DFT results

1. monoclinic (P21/c) HfO2 with Sc on 12.5% of the cation sites and compensating vacancies on 3.12% of the O sites, clamped to the polar phase's (001) plane at 0% biaxial strain, in its own lowest orientation, one quasi-random Hf28Sc4O62 cell: r2SCAN+rVV10 Z*(Sc), mean 3.86 e, Z*(Hf), mean 5.07 e, Z*(O), mean -2.54 e